DFT results

## HgCdSeTe [R3m], neutral tellurium antisite on the selenium site (Te_Se), relative to the pure elements, supercell of 28 atoms
DFT (PBE) results
formation enthalpy: 0.14 eV

## TiSiC2 [P63mc], (10-10) surface, 14.0 Å film
DFT (PBE) results
remark: doubtful: it includes the strain energy of another functional's geometry
E_surf: 1.89 J/m²

## Mg2CdZnS4(11-20) slab [P3m1], 4.0 Å slab
DFT (PBE) results
electron affinity: 3.42 eV

## MoMn(010) slab [Cmmm], 10.6 Å slab
MACE-MPA-0 (machine-learned potential) results
E_surf: 2.58 J/m²